Relaxed structures from a DFT study of the reaction SiH3CH3* → SiH2CH3* + H* on Si-terminated TaSi2(10-12) precovered with 15.7 F per nm²

They can include metastable forms and reference structures, such as a clean host or a free molecule. Learned potentials proposed many of the starting structures, and made any amorphous part.

A slab (F24Si60Ta27), relaxed in rev-vdW-DF2 with the first 45 atoms held:
111
Lattice="14.3049 0 0 -4.6427 10.6756 0 0 0 25" pbc="T T F"
Si 10.787 1.638 6
Si 6.519 2.264 6.038
Si -0.298 5.197 6
Si 9.74 5.822 6.038
Si 2.923 8.755 6
Si -1.344 9.381 6.038
Si 13.721 0.529 6.488
Si 2.636 4.087 6.488
Si 5.857 7.646 6.488
Ta 8.317 0.564 6.88
Si 4.068 1.101 6.86
Ta 11.538 4.123 6.88
Si 7.289 4.66 6.86
Ta 0.454 7.681 6.88
Si 10.509 8.218 6.86
Ta 0.257 3.004 7.31
Ta 3.478 6.563 7.31
Ta 6.698 10.121 7.31
Ta 1.67 0.107 7.74
Ta 4.891 3.665 7.74
Ta 8.112 7.224 7.74
Si 9.069 3.049 7.759
Si -2.015 6.607 7.759
Si 1.205 10.166 7.759
Si 12.182 1.921 8.132
Si 1.098 5.48 8.132
Si 4.319 9.038 8.132
Si 6.761 2.045 8.581
Si 2.493 2.671 8.62
Si 9.981 5.604 8.581
Si 5.714 6.229 8.62
Si -1.103 9.162 8.581
Si 8.935 9.788 8.62
Si 9.695 0.936 9.069
Si -1.389 4.494 9.069
Si 1.831 8.053 9.069
Si 0.042 1.508 9.442
Si 3.263 5.067 9.442
Si 6.483 8.625 9.442
Ta 4.291 0.971 9.461
Ta 7.512 4.53 9.461
Ta 10.733 8.088 9.461
Ta 10.536 3.411 9.891
Ta -0.548 6.97 9.891
Ta 2.672 10.528 9.891
Ta 11.924 0.519 10.286
Si 5.034 3.444 10.35
Ta 0.849 4.068 10.268
Si 8.269 7.028 10.346
Ta 4.082 7.624 10.257
Si -2.836 10.565 10.341
Si 11.36 5.899 10.694
Si 0.3 9.46 10.682
Si 8.172 2.33 10.769
Si 2.751 2.497 11.181
Si 5.939 6.054 11.191
Si 1.753 6.664 11.165
Si 9.181 9.608 11.195
Si 12.778 3.074 11.258
Si 4.916 10.248 11.277
Si 8.896 4.926 11.597
Si 5.699 1.367 11.69
Si -2.238 8.518 11.726
Ta 6.751 8.528 11.927
Ta 0.34 1.404 11.977
Ta 3.553 4.955 11.969
Si 10.323 1.926 12.126
Si -0.827 5.424 12.073
Si 2.548 9.061 12.165
Ta 3.3 0.248 12.406
Ta 6.634 3.862 12.418
Ta 9.767 7.354 12.423
Ta 0.068 7.899 12.737
Ta 11.123 4.473 12.835
Si 1.235 4.599 12.911
Ta 7.928 0.907 12.961
Si 12.383 0.908 13.012
Si 4.543 8.032 13.037
Si 7.114 6.441 13.512
Si 0.885 10.193 13.484
F 0.803 3.041 13.585
F 3.934 6.519 13.601
F 7.25 10.05 13.62
Si -2.172 6.809 13.723
Si -3.871 10.572 14.037
F 3.45 1.847 14.117
Si 3.891 3.478 14.06
F 9.875 8.978 14.107
F 8.716 6.665 14.236
F -2.253 10.186 14.384
F 5.486 3.216 14.484
Si 8.088 3.729 14.526
F 9.659 4.336 14.519
F 6.168 0.447 14.719
F 12.231 1.572 14.732
F 4.505 8.537 14.846
F 8.512 2.139 14.901
F 6.334 6.448 14.938
Si 12.202 3.355 15.027
Si 0.817 6.981 14.971
Si 4.286 10.26 15.107
F -2.485 7.217 15.27
F 0.343 0.4 15.49
F 3.291 3.967 15.46
F -0.64 3.483 15.648
F 2.172 7.339 15.738
F 5.708 10.597 15.749
F 7.645 4.198 15.982
F 0.049 6.079 16.037
F 11.251 3.269 16.309
F 3.322 10.139 16.374
